DFT results

* orthorhombic ordered Al<sub>1.5</sub>Ga<sub>0.5</sub>CO (Fmm2), +1.6% strain along [010], no Poisson relaxation: DFT-r2SCAN lowest Γ-point phonon frequency excluding acoustic modes (imaginary reported as negative) 150.1 1/cm, mean high-frequency relative permittivity 5.261, direction-averaged n(0) 2.294
* tetragonal BaLaCuO<sub>4</sub> (I4mm): r2SCAN+D4 mean density of states in a window of roughly ±0.2 eV centred on E<sub>F</sub> 0.269 states/eV per atom
* La3SbBiAs (C2/c): DFT-PBEsol ΔH<sub>f</sub> -1.26 eV per atom
* tetragonal ordered AlP<sub>0.5</sub>As<sub>0.25</sub>Sb<sub>0.25</sub> (P-42m): TASK harmonic mean of the directional hole effective masses 0.315 m0
* monoclinic ordered Mg<sub>0.25</sub>Cd<sub>0.25</sub>Hg<sub>0.5</sub>Te (Pm): r2SCAN+D3(BJ)-ATM harmonic mean of the directional hole effective masses 0.190 m0
* rhombohedral C<sub>3</sub>Si<sub>4</sub>Ge<sub>7</sub> (R3m): MS1 (remark: doubtful: it includes the strain energy of another functional's geometry) ΔH<sub>f</sub> 0.48 eV per atom
* hexagonal LaFBr<sub>2</sub> (P6<sub>3</sub>/mmc), +1.5% strain along [11-20], no Poisson relaxation: r2SCAN+rVV10 ΔE vs. the undeformed cell 1.735 meV atom⁻¹, uniaxial stress σ (positive in tension) 1.363 GPa
* tetragonal ordered Ge<sub>0.5</sub>Sn<sub>0.5</sub>PbC (I-4m2): PET-OMat-S (machine-learned potential) lowest Γ-point phonon frequency excluding acoustic modes (imaginary reported as negative) 39.72 1/cm
* RhF3 (R-3c): DFT-PBEsol modulus of rigidity (Hill average) 37.94 GPa, VRH Young's modulus 95.10 GPa, c<sub>11</sub> 102.7 GPa, c<sub>12</sub> 23.75 GPa, c<sub>13</sub> 55.81 GPa, c<sub>33</sub> 118.2 GPa
* orthorhombic W<sub>2</sub>IrNi (Pmm2): DFT-PBEsol lowest Γ-point phonon frequency excluding acoustic modes (imaginary reported as negative) 94.51 1/cm, electron-phonon coupling strength λ 0.354, electron MFP at 300 K 6.582 nm
* Si3Sb4 (P63/m): DFT (LDA) mean atomic volume 31.0 Å³ per atom
* trigonal Hf<sub>2</sub>Ti<sub>3</sub>NbN<sub>6</sub> (P-3m1): BEEF-vdW mean atomic volume 10.6 Å³ per atom